Relaxed structures from a DFT study of a Si vacancy near the interface of Al2O3 on Si(001)

They can include metastable forms and reference structures, such as a clean host or a free molecule. Learned potentials proposed many of the starting structures, and made any amorphous part.

A periodic cell (Al54H4O93Si103), relaxed in r2SCAN:
254
Lattice="10.8885 0 0 0 10.8885 0 0.0498 0.3116 31.9149" pbc="T T T"
O 1.444 4.258 0.091
O 4.013 7.08 0.148
Si 5.987 10.442 0.513
Si 8.367 2.583 0.561
Si 0.23 5.316 0.557
Si 5.09 5.915 0.579
Si 10.708 0.447 0.706
Si 3.036 8.258 0.749
Si 7.716 8.774 0.687
Si 2.564 3.239 0.785
Si 6.836 1.359 1.853
Si 9.546 4.183 1.882
Si 1.38 6.98 1.853
Si 6.765 6.995 1.895
Si 9.489 9.713 1.911
Si 1.444 1.556 1.999
Si 4.3 9.691 2.03
Si 4.09 4.393 2.118
Si 5.488 2.808 3.238
Si 8.179 5.595 3.175
Si 0.03 8.327 3.202
Si 2.84 0.152 3.294
Si 0.006 2.883 3.325
Si 8.182 0.165 3.352
Si 2.708 5.778 3.442
Si 5.512 8.305 3.441
Si 6.817 4.25 4.567
Si 9.568 6.941 4.554
Si 1.394 9.693 4.609
Si 4.186 1.42 4.74
Si 9.524 1.549 4.664
Si 1.398 4.251 4.66
Si 6.891 9.66 4.743
Si 4.054 7.168 4.885
Si 10.894 0.161 5.932
Si 2.776 2.849 5.976
Si 8.172 2.924 5.979
Si 0.02 5.604 5.971
Si 5.452 5.612 5.968
Si 8.277 8.274 5.988
Si 5.531 10.88 6.211
Si 2.676 8.619 6.308
Si 1.405 1.45 7.292
Si 6.877 1.517 7.348
Si 4.124 4.225 7.322
Si 9.563 4.241 7.329
Si 6.86 6.949 7.308
Si 1.359 6.978 7.345
Si 9.604 9.668 7.335
Si 2.727 10.69 8.385
Si 5.55 8.48 8.533
Si 8.273 0.171 8.688
Si 0.058 2.849 8.675
Si 5.451 2.833 8.667
Si 2.777 5.615 8.652
Si 8.185 5.565 8.71
Si 10.881 8.28 8.721
Si 4.079 1.303 9.823
Si 4.156 7.052 9.925
Si 1.43 4.219 9.998
Si 6.811 4.199 10.036
Si 1.377 9.634 10.028
Si 6.907 9.682 10.011
Si 9.595 1.518 10.082
Si 9.532 6.935 10.056
Si 5.509 0.154 11.304
Si 2.76 2.734 11.252
Si 0.051 5.579 11.349
Si 0.045 0.125 11.437
Si 8.168 2.853 11.418
Si 5.519 5.648 11.352
Si 2.761 8.286 11.369
Si 8.206 8.294 11.428
Si 4.153 4.136 12.569
Si 4.183 9.668 12.634
Si 9.536 4.273 12.688
Si 1.39 6.911 12.741
Si 1.421 1.498 12.764
Si 6.814 1.466 12.79
Si 6.882 6.95 12.825
Si 9.53 9.664 12.821
Si 2.818 5.461 13.939
Si 10.846 2.914 14.022
Si 2.865 10.975 14.03
Si 5.444 2.864 14.107
Si 10.888 8.253 14.138
Si 5.511 8.4 14.08
Si 8.266 5.557 14.202
Si 8.139 11.017 14.239
Si 4.142 6.919 15.213
Si 1.441 4.166 15.332
Si 1.45 9.652 15.34
Si 4.104 1.469 15.522
Si 9.5 1.631 15.49
Si 6.823 4.173 15.504
Si 9.595 6.926 15.66
Si 6.757 9.663 15.693
Si 0.461 0.577 16.392
Si 2.158 2.261 16.547
Si 5.685 5.881 16.62
Si 2.676 8.098 16.583
Si 0.516 5.779 16.734
Si 7.958 2.71 17.018
Si 7.969 8.084 17.009
Si 5.592 0.423 17.074
O 1.565 6.995 17.139
O 6.846 6.887 17.263
O 6.972 1.364 17.492
H 4.893 5.342 17.743
H 0.148 0.291 17.822
O 3.611 8.67 17.759
O 2.2 2.337 18.212
O 0.437 5.014 18.183
O 8.285 3.339 18.447
O 8.517 8.735 18.38
O 5.187 0.37 18.712
Al 1.072 3.612 19.231
Al 1.625 0.84 19.271
O 1.524 10.014 19.263
Al 7.031 0.876 19.392
Al 3.748 8.253 19.429
O 8.792 0.599 19.589
O 2.514 4.655 19.576
O 5.451 7.607 19.585
O 0.352 2.037 19.666
Al 1.175 6.036 19.732
O 5.432 4.688 19.814
O 7.935 5.605 19.847
Al 8.657 9.623 19.917
Al 6.272 6.146 20.025
O 2.264 7.461 19.982
Al 7.643 3.767 20.128
O 10.705 7.196 20.076
O 6.592 2.285 20.303
Al 0.876 8.77 20.341
O 6.914 10.152 20.292
Al 4.444 11.086 20.406
O 2.9 1.044 20.501
Al 9.842 1.588 20.618
Al 3.917 4.417 20.564
O 0.292 4.668 20.56
Al 9.136 6.623 20.692
O 4.293 9.388 20.68
O 10.188 9.62 20.788
Al 6.036 8.704 20.96
O 9.082 3.122 21.146
O 8.096 8.101 21.077
O 4.149 3.026 21.622
O 6.122 6.609 21.776
O 5.241 0.719 21.913
O 10.632 0.92 22.032
O 6.943 4.047 22.048
O 3.422 5.489 21.992
Al 2.826 1.898 22.054
Al 5.865 2.49 22.057
Al 10.455 4.426 22.133
O 1.397 9.2 22.101
O 9.1 5.681 22.222
O 1.538 3.108 22.367
Al 10.66 10.024 22.505
Al 4.667 6.458 22.744
O 6.231 9.13 22.729
O 7.381 1.66 22.899
Al 8.221 8.436 22.883
Al 6.68 10.923 22.909
Al 8.339 3.111 22.964
Al 2.191 4.636 22.97
O 0.735 5.597 23.049
Al 7.238 5.567 23.094
O 10.013 8.294 23.168
O 2.196 0.885 23.333
O 3.998 7.957 23.258
O 8.365 10.208 23.252
O 10.084 3.158 23.433
Al 2.442 8.762 23.406
Al 0.441 1.797 23.506
Al 10.92 6.982 23.944
O 5.31 2.721 23.968
O 5.502 5.562 23.98
O 7.671 7.141 23.956
O 10.768 10.812 24.237
O 7.971 4.342 24.306
Al 4.997 9.167 24.279
O 3.01 4.118 24.421
O 5.746 10.821 24.499
O 1.479 7.836 24.573
Al 4.769 4.197 24.707
O 3.216 9.747 24.728
Al 9.154 10.476 24.837
Al 2.166 0.443 25.092
Al 5.096 1.418 25.098
O 1.058 2.054 25.291
O 10.267 6.152 25.356
Al 8.886 5.055 25.596
Al 7.42 7.672 25.648
O 5.729 8.282 25.648
O 3.466 1.573 25.709
O 8.577 9.038 25.701
Al 2.329 3.161 25.855
O 8.57 0.6 26.188
Al 2.024 8.44 26.195
O 1.456 10.224 26.443
O 4.509 4.341 26.487
O 1.867 4.917 26.538
O 7.735 6.09 26.451
O 5.898 2.017 26.571
O 9.891 4.222 26.817
O 3.493 7.434 26.764
Al 0.301 5.743 26.913
Al 3.405 5.7 27.067
Al 7.379 1.373 27.187
O 0.82 7.52 27.18
Al 5.208 8.109 27.426
Al 8.247 9.755 27.363
O 2.742 2.896 27.745
Al 4.747 2.87 27.685
O 7.27 8.288 27.679
Al 0.433 10.863 27.756
Al 9.702 2.984 28.011
O 9.956 9.727 27.959
O 7.989 2.653 28.183
Al 7.634 6.588 28.18
O 7.074 10.89 28.227
O 5.679 6.549 28.296
O 10.646 1.526 28.351
O 4.703 9.432 28.378
O 9.459 6.886 28.533
Al 10.663 8.135 28.481
O 0.54 5.224 28.684
O 4.452 1.361 28.782
Al 1.929 4.193 28.898
O 3.337 5.279 28.852
O 1.819 10.944 28.95
Al 2.722 1.546 28.962
O 5.622 3.785 28.964
Al 5.472 10.756 29.129
O 7.982 5.228 29.312
Al 5.017 5.404 29.445
Al 7.304 3.638 29.536
Al 9.839 5.417 29.631
O 9.933 3.52 29.701
O 1.68 2.697 29.928
O 0.583 8.591 29.884
Al 10.877 2.081 30.204
Al 1.416 9.946 30.393
O 5.7 10.911 30.853
O 0.409 0.437 31.053
O 5.498 5.534 31.083
O 7.551 3.147 31.154
O 10.322 6.035 31.176
H 8.172 8.675 31.222
O 2.627 9.613 31.524
H 3.476 2.974 31.629
O 9.799 1.994 31.912

A periodic cell (Al54H4O93Si103, charge -1, net moment 1 μB), relaxed in r2SCAN:
254
Lattice="10.8885 0 0 0 10.8885 0 0.0498 0.3116 31.9149" pbc="T T T"
O 1.425 4.282 0.057
O 4.001 7.136 0.116
Si 0.215 5.34 0.548
Si 5.972 10.463 0.521
Si 8.35 2.604 0.572
Si 5.069 5.97 0.568
Si 10.67 0.464 0.724
Si 3.018 8.297 0.746
Si 7.701 8.804 0.701
Si 2.546 3.263 0.761
Si 1.354 7.014 1.84
Si 6.827 1.378 1.863
Si 9.528 4.212 1.881
Si 6.745 7.033 1.909
Si 1.423 1.578 1.978
Si 4.28 9.721 2.038
Si 9.435 9.751 1.964
Si 4.068 4.442 2.069
Si 5.482 2.887 3.175
Si 8.167 5.632 3.182
Si 0.007 8.358 3.21
Si 2.821 0.194 3.287
Si 10.867 2.894 3.316
Si 8.096 0.17 3.433
Si 2.687 5.797 3.416
Si 5.486 8.339 3.462
Si 4.163 1.567 4.644
Si 1.35 4.303 4.637
Si 6.817 4.27 4.564
Si 9.515 7.002 4.579
Si 1.401 9.695 4.606
Si 9.515 1.551 4.674
Si 4.038 7.155 4.867
Si 6.724 9.731 4.87
Si 0.023 0.165 5.932
Si 2.746 2.919 5.932
Si 8.17 2.932 5.983
Si 5.451 5.619 5.969
Si 10.875 5.638 5.973
Si 8.197 8.329 6.026
Si 5.26 0.187 6.253
Si 2.704 8.597 6.285
Si 1.515 1.402 7.253
Si 6.845 1.538 7.329
Si 4.129 4.226 7.32
Si 9.604 4.204 7.331
Si 6.868 6.907 7.349
Si 1.376 6.973 7.33
Si 9.612 9.672 7.336
Si 3.098 10.66 8.1
Si 0.118 2.776 8.648
Si 8.237 0.149 8.662
Si 5.489 2.873 8.687
Si 8.246 5.545 8.713
Si 2.772 5.588 8.659
Si 0.051 8.307 8.71
Si 5.534 8.253 8.738
Si 4.132 1.313 9.801
Si 1.565 9.667 9.877
Si 1.443 4.176 9.995
Si 9.589 6.947 10.045
Si 6.91 9.64 10.024
Si 9.621 1.463 10.051
Si 6.872 4.194 10.056
Si 4.156 6.896 10.058
Si 2.801 2.707 11.246
Si 5.535 0.148 11.3
Si 0.079 5.562 11.339
Si 0.143 10.96 11.349
Si 8.218 2.813 11.408
Si 5.561 5.561 11.432
Si 2.777 8.275 11.358
Si 8.246 8.282 11.428
Si 4.188 4.066 12.614
Si 4.211 9.65 12.624
Si 1.445 1.467 12.736
Si 9.569 4.252 12.682
Si 1.421 6.893 12.735
Si 6.86 1.432 12.789
Si 6.924 6.933 12.835
Si 9.607 9.643 12.784
Si 2.857 5.444 13.937
Si 10.881 2.889 14.008
Si 2.885 10.95 14.018
Si 5.485 2.806 14.132
Si 0.03 8.227 14.134
Si 5.545 8.388 14.074
Si 8.3 5.535 14.203
Si 8.203 10.987 14.219
Si 4.173 6.909 15.211
Si 1.469 4.15 15.324
Si 1.474 9.63 15.337
Si 4.126 1.427 15.531
Si 9.531 1.615 15.489
Si 6.851 4.155 15.506
Si 9.623 6.908 15.662
Si 6.801 9.646 15.681
Si 0.497 0.564 16.385
Si 2.187 2.249 16.543
Si 5.712 5.864 16.617
Si 2.702 8.081 16.579
Si 0.542 5.763 16.726
Si 7.981 2.695 17.017
Si 7.992 8.066 17.01
Si 5.617 0.394 17.068
O 1.6 6.97 17.149
O 6.866 6.87 17.28
O 6.988 1.352 17.497
H 4.915 5.325 17.737
H 0.192 0.291 17.822
O 3.621 8.664 17.765
O 2.21 2.331 18.213
O 0.449 5.004 18.183
O 8.524 8.719 18.39
O 8.3 3.318 18.456
O 5.21 0.352 18.717
Al 1.086 3.601 19.223
Al 1.631 0.831 19.258
O 1.535 10.003 19.279
Al 7.036 0.869 19.387
Al 3.748 8.25 19.432
O 8.799 0.589 19.592
O 2.524 4.648 19.576
O 5.452 7.602 19.591
O 0.363 2.03 19.671
Al 1.18 6.027 19.72
O 5.442 4.678 19.821
O 7.941 5.596 19.848
Al 8.662 9.615 19.919
Al 6.278 6.141 20.017
O 2.269 7.451 19.992
Al 7.646 3.756 20.122
O 10.71 7.187 20.078
O 6.597 2.274 20.307
Al 0.88 8.759 20.347
O 6.924 10.148 20.311
Al 4.453 11.08 20.4
O 2.907 1.037 20.495
Al 9.849 1.584 20.614
Al 3.924 4.41 20.564
O 0.302 4.659 20.56
Al 9.14 6.617 20.69
O 4.297 9.383 20.686
O 10.19 9.609 20.795
Al 6.038 8.697 20.963
O 9.085 3.116 21.148
O 8.098 8.091 21.083
O 4.151 3.02 21.625
O 6.124 6.601 21.776
O 5.239 0.715 21.916
O 10.63 0.914 22.035
Al 2.829 1.887 22.05
O 6.946 4.04 22.05
O 3.426 5.481 21.993
Al 5.868 2.484 22.058
Al 10.457 4.421 22.128
O 1.396 9.193 22.109
O 9.104 5.676 22.222
O 1.542 3.098 22.368
Al 10.66 10.019 22.509
Al 4.669 6.453 22.744
O 6.228 9.123 22.735
O 7.382 1.654 22.904
Al 8.224 8.429 22.884
Al 6.679 10.917 22.906
Al 8.342 3.105 22.962
Al 2.192 4.628 22.967
O 0.738 5.59 23.05
Al 7.238 5.561 23.091
O 10.014 8.289 23.174
O 2.196 0.878 23.334
O 3.996 7.949 23.261
O 8.364 10.202 23.252
O 10.087 3.156 23.432
Al 2.441 8.756 23.412
Al 0.445 1.796 23.503
Al 10.921 6.975 23.945
O 5.311 2.717 23.973
O 5.501 5.555 23.981
O 7.67 7.135 23.956
O 10.763 10.809 24.241
O 7.972 4.337 24.304
Al 4.994 9.165 24.277
O 3.009 4.111 24.419
O 5.743 10.819 24.5
O 1.477 7.832 24.578
Al 4.765 4.193 24.71
O 3.215 9.745 24.729
Al 9.147 10.476 24.838
Al 2.163 0.442 25.096
Al 5.091 1.415 25.103
O 1.057 2.054 25.289
O 10.261 6.15 25.356
Al 8.882 5.053 25.595
Al 7.413 7.669 25.646
O 5.723 8.277 25.645
O 3.461 1.572 25.715
O 8.567 9.037 25.7
Al 2.324 3.166 25.861
O 8.556 0.6 26.186
Al 2.016 8.438 26.202
O 7.727 6.087 26.447
O 1.451 10.224 26.447
O 4.496 4.336 26.49
O 1.86 4.924 26.524
O 5.887 2.016 26.578
O 9.884 4.218 26.815
O 3.483 7.433 26.766
Al 0.295 5.74 26.916
Al 3.394 5.698 27.073
Al 7.369 1.373 27.192
O 0.812 7.519 27.182
Al 5.198 8.108 27.423
Al 8.235 9.754 27.363
Al 4.733 2.868 27.694
O 7.26 8.285 27.676
O 2.726 2.902 27.756
Al 0.421 10.864 27.761
Al 9.689 2.985 28.013
O 9.945 9.724 27.953
O 7.974 2.656 28.185
Al 7.624 6.585 28.175
O 7.064 10.888 28.229
O 10.624 1.524 28.35
O 5.665 6.543 28.279
O 4.698 9.435 28.37
O 9.451 6.881 28.518
Al 10.652 8.133 28.481
O 0.532 5.222 28.683
O 4.433 1.359 28.782
Al 1.917 4.193 28.931
O 3.324 5.281 28.858
Al 2.704 1.546 28.973
O 5.606 3.789 28.971
O 1.797 10.948 28.957
Al 5.459 10.756 29.137
O 7.969 5.23 29.304
Al 5.007 5.413 29.449
Al 7.291 3.642 29.542
Al 9.826 5.419 29.631
O 9.917 3.525 29.698
O 1.653 2.688 29.934
O 0.574 8.592 29.879
Al 10.845 2.081 30.223
Al 1.381 9.958 30.406
O 5.688 10.926 30.854
O 0.354 0.429 31.058
O 5.502 5.589 31.072
O 7.532 3.162 31.159
O 10.302 6.054 31.163
H 8.173 8.709 31.237
O 2.611 9.656 31.52
H 3.453 2.999 31.598
O 9.781 2.018 31.907

A periodic cell (Al54H4O93Si103, charge -4), relaxed in r2SCAN:
254
Lattice="10.8885 0 0 0 10.8885 0 0.0498 0.3116 31.9149" pbc="T T T"
O 4.055 7.083 0.101
Si 0.25 5.303 0.539
Si 6.008 10.432 0.521
Si 8.374 2.575 0.582
Si 5.123 5.915 0.567
Si 10.71 0.425 0.725
Si 2.563 3.199 0.714
Si 3.062 8.246 0.725
Si 7.744 8.771 0.667
Si 1.393 6.97 1.827
Si 6.871 1.333 1.873
Si 9.581 4.171 1.895
Si 6.82 6.975 1.873
Si 9.506 9.698 1.918
Si 1.436 1.552 1.981
Si 4.106 4.341 2.009
Si 4.314 9.679 2.022
Si 5.514 2.836 3.193
Si 8.228 5.6 3.207
Si 0.049 8.317 3.215
Si 2.844 0.154 3.27
Si 2.712 5.662 3.348
Si 8.209 0.135 3.393
Si 0.019 2.866 3.36
Si 5.556 8.276 3.412
Si 4.156 1.533 4.648
Si 6.867 4.218 4.578
Si 9.578 6.968 4.626
Si 1.425 9.676 4.61
Si 9.579 1.499 4.723
Si 1.386 4.267 4.703
Si 4.112 6.966 4.712
Si 6.897 9.641 4.772
Si 0.066 0.125 6.029
Si 2.755 2.858 6.02
Si 8.203 2.896 6.025
Si 5.506 5.564 5.991
Si 2.758 8.328 6.042
Si 5.474 0.139 6.053
Si 0.065 5.661 6.06
Si 8.3 8.321 6.098
Si 1.457 1.437 7.415
Si 6.852 1.514 7.394
Si 4.136 4.217 7.356
Si 9.575 4.266 7.381
Si 6.873 6.931 7.375
Si 4.05 9.721 7.433
Si 1.363 7.075 7.483
Si 9.729 9.616 7.489
Si 8.269 0.138 8.705
Si 0.037 2.836 8.702
Si 5.448 2.844 8.745
Si 2.784 5.61 8.692
Si 5.466 8.302 8.701
Si 8.269 5.645 8.776
Si 2.485 10.755 8.899
Si 0.471 8.7 9.066
Si 4.011 1.398 9.961
Si 1.404 4.229 10.034
Si 9.716 7.123 9.981
Si 6.869 9.664 10.044
Si 9.611 1.463 10.139
Si 6.866 4.225 10.053
Si 4.112 6.96 10.112
Si 2.558 8.405 11.16
Si 5.462 0.151 11.342
Si 0.148 10.838 11.29
Si 2.729 2.796 11.365
Si 8.177 2.837 11.428
Si 0.041 5.643 11.352
Si 5.543 5.604 11.415
Si 8.254 8.319 11.42
Si 4.08 9.598 12.563
Si 1.329 1.439 12.73
Si 4.141 4.167 12.656
Si 9.543 4.289 12.687
Si 1.425 6.979 12.706
Si 6.802 1.456 12.808
Si 6.906 6.973 12.825
Si 9.556 9.737 12.792
Si 10.848 2.919 14.027
Si 2.801 5.53 13.965
Si 5.487 8.428 14.044
Si 2.834 10.956 13.993
Si 5.429 2.85 14.131
Si 10.868 8.273 14.108
Si 8.267 5.568 14.21
Si 8.133 11.012 14.261
Si 4.144 6.96 15.237
Si 1.444 4.188 15.333
Si 1.429 9.644 15.341
Si 4.093 1.431 15.516
Si 9.491 1.642 15.509
Si 6.815 4.178 15.513
Si 9.596 6.945 15.669
Si 6.745 9.655 15.695
Si 0.481 0.598 16.385
Si 2.165 2.276 16.526
Si 5.679 5.891 16.625
Si 2.657 8.112 16.603
Si 0.518 5.792 16.729
Si 7.941 2.709 17.018
Si 7.948 8.081 17.026
Si 5.576 0.387 17.057
O 1.574 6.99 17.236
O 6.83 6.874 17.364
O 6.945 1.363 17.524
H 4.873 5.359 17.748
H 0.21 0.359 17.848
O 3.558 8.715 17.805
O 2.186 2.353 18.221
O 0.412 5.021 18.203
O 8.467 8.725 18.437
O 8.242 3.319 18.481
O 5.191 0.368 18.755
Al 1.588 0.844 19.213
Al 1.088 3.613 19.195
O 1.505 10.014 19.327
Al 6.991 0.889 19.372
Al 3.691 8.288 19.453
O 8.761 0.604 19.612
O 2.528 4.673 19.553
O 5.394 7.629 19.62
O 0.343 2.058 19.691
Al 1.159 6.046 19.676
O 5.466 4.674 19.84
O 7.923 5.613 19.855
Al 8.626 9.641 19.933
Al 6.264 6.175 19.958
O 2.237 7.464 20.041
Al 7.582 3.776 20.11
O 10.683 7.197 20.082
O 6.567 2.274 20.339
Al 4.418 0.21 20.395
Al 0.844 8.762 20.359
O 6.897 10.183 20.386
O 2.87 1.05 20.482
Al 3.919 4.418 20.54
Al 9.818 1.613 20.605
O 0.332 4.672 20.58
Al 9.109 6.643 20.679
O 4.257 9.406 20.722
O 10.151 9.611 20.82
Al 5.995 8.718 20.975
O 8.066 8.102 21.101
O 9.056 3.147 21.155
O 4.124 3.034 21.622
O 6.109 6.595 21.763
O 5.179 0.732 21.942
O 10.583 0.933 22.044
Al 2.815 1.877 22.038
O 3.409 5.481 21.984
Al 5.837 2.491 22.06
O 6.916 4.044 22.067
Al 10.418 4.439 22.108
O 1.36 9.202 22.128
O 9.08 5.702 22.221
O 1.526 3.08 22.388
Al 10.633 10.037 22.513
Al 4.652 6.455 22.723
O 6.188 9.122 22.753
O 7.354 1.657 22.914
Al 2.168 4.627 22.944
Al 8.206 8.431 22.887
Al 6.647 10.919 22.882
Al 8.316 3.111 22.954
O 0.714 5.586 23.062
Al 7.215 5.571 23.075
O 9.988 8.295 23.197
O 2.175 0.869 23.329
O 3.97 7.941 23.269
O 8.33 10.203 23.255
O 10.062 3.177 23.431
Al 2.419 8.753 23.41
Al 0.43 1.825 23.483
Al 10.899 6.973 23.944
O 5.286 2.727 23.977
O 5.477 5.57 23.979
O 7.644 7.14 23.959
O 10.738 10.811 24.247
O 7.948 4.345 24.303
Al 4.975 9.165 24.275
O 2.987 4.117 24.406
O 5.719 10.821 24.501
O 1.459 7.824 24.577
Al 4.739 4.206 24.699
O 3.189 9.736 24.738
Al 9.119 10.483 24.834
Al 2.128 0.445 25.087
Al 5.067 1.418 25.096
O 1.037 2.065 25.28
O 10.238 6.151 25.36
Al 8.864 5.048 25.592
Al 7.391 7.668 25.646
O 3.436 1.57 25.711
O 5.702 8.277 25.651
O 8.534 9.046 25.7
Al 2.306 3.175 25.852
O 8.536 0.613 26.177
Al 2.001 8.44 26.192
O 7.71 6.085 26.445
O 1.423 10.221 26.441
O 4.476 4.34 26.482
O 1.842 4.932 26.497
O 5.867 2.018 26.571
O 9.867 4.207 26.811
O 3.465 7.43 26.771
Al 0.281 5.735 26.911
Al 3.368 5.693 27.073
Al 7.349 1.376 27.187
O 0.796 7.516 27.17
Al 5.18 8.101 27.425
Al 8.213 9.75 27.364
Al 4.712 2.866 27.688
O 7.249 8.276 27.681
O 2.718 2.913 27.755
Al 0.409 10.845 27.775
O 9.922 9.712 27.943
Al 9.678 2.968 28.011
O 7.959 2.651 28.186
Al 7.614 6.576 28.176
O 7.045 10.885 28.213
O 10.602 1.501 28.344
O 5.65 6.536 28.271
O 4.689 9.434 28.365
O 9.444 6.867 28.509
Al 10.636 8.125 28.47
O 0.53 5.218 28.671
O 4.421 1.354 28.772
O 3.31 5.279 28.859
O 1.808 10.932 28.936
Al 2.69 1.542 28.964
O 5.597 3.782 28.955
Al 1.903 4.192 28.977
Al 5.448 10.752 29.146
O 7.965 5.217 29.293
Al 4.998 5.405 29.446
Al 7.277 3.635 29.556
Al 9.822 5.402 29.633
O 9.923 3.516 29.683
O 0.574 8.603 29.845
O 1.629 2.667 29.914
Al 10.827 2.061 30.242
Al 1.41 9.94 30.404
O 5.715 10.922 30.845
O 0.398 0.416 31.038
O 5.544 5.551 31.046
O 7.562 3.147 31.157
O 10.325 6.027 31.152
H 8.201 8.716 31.182
H 3.426 2.901 31.527
O 2.676 9.574 31.451
O 9.797 1.978 31.877
O 1.511 4.561 31.907
